First-principles data

Q: What does HSE06 give for platinum hopping between interstitial positions in wurtzite beryllium oxide (path: the lowest for long-range travel within one plane, charge 0) (remark: a rival form or path lies close; not checked against measurements)?
A: The volume of migration, defined as +∂Em/∂p is -0.7 Å³, the dE_m/dε for in-plane biaxial strain, (001) plane (ε > 0 in tension) is 89 meV/%, the minimum strain derivative of the migration barrier over orientations, uniaxial stress along [100] (tensile strain positive) is 13 meV/% and the (∂Em/∂ε)_max over orientations, uniaxial stress along [100], tension positive is 49 meV/%.